Formula; Case; Functional; Remark; Result
CHCHCCCHC* → CHCHC* + CCHC* on Ir(211); -; rev-vdW-DF2; not checked against measurements; ΔrE for separately adsorbed species -0.46 eV
amorphous WO3 slab with a surface OH density of 4.1 per nm², modeling the native oxide on tungsten; reaction O-H* + Hf(MeCp)2Me(OMe) → O-Hf(MeCp)2(OMe)* + CH4 (Hf(MeCp)2Me(OMe) = methoxo(methyl)bis(methylcyclopentadienyl)hafnium), 1.46 nm² periodic slab model; r2SCAN+rVV10; "not checked against measurements; one patch of a glass that a learned potential made"; "ΔE_rxn (separated reactants → adsorbed products) -3.27 eV; ΔE, separated reactants → separated products -3.03 eV; product desorption energy 0.25 eV"
surface reaction PFO_ads → PO_ads + F_ads on single-crystal Rh(211); -; rev-vdW-DF2; not checked against measurements; ΔrE for separately adsorbed species -0.34 eV
hydrogen transfer to the surface (SiH4* → SiH3* + H*) on Si-terminated C54-TiSi2(111) with an initial Cl adatom density of 7.3 nm⁻²; periodic surface cell of 1.36 square nanometres; RPBE//rev-vdW-DF2; "not checked against measurements; the surface itself rearranges; the layer rearranges into a lower form than its reference; an adsorbed state may be short-lived; the layer has a lower arrangement that the search missed; may include a further rebuilding of the surface"; ΔrE for separately adsorbed species -0.49 eV
SiClI2* → SiClI* + I* on the Si-terminated NiSi2(111) surface; -; r2SCAN+rVV10//rev-vdW-DF2; not checked against measurements; ΔrE for separately adsorbed species -0.04 eV
surface reaction CH3C(CH2)CH3_ads → CH3C(CH)CH3_ads + H_ads on single-crystal W(110); -; r2SCAN+rVV10//rev-vdW-DF2; not checked against measurements; ΔrE for separately adsorbed species -0.59 eV
the reaction AlFI2* → AlFI* + I* on Al/Rh-terminated RhAl(110); -; optB88-vdW//rev-vdW-DF2; "this method puts whole depositions too far uphill; a bond is so stretched that an adsorbate may be little more than its pieces; a pose with a barely broken bond is lower"; ΔrE for separately adsorbed species -0.07 eV
CH3C(O)CHC(CH2)O* ⟶ CH3C(O)CHCCH2* + O* at the Si-terminated (011) facet of IrSi (lattice constants b < a < c); -; RPBE//rev-vdW-DF2; not checked against measurements; ΔrE for separately adsorbed species 0.71 eV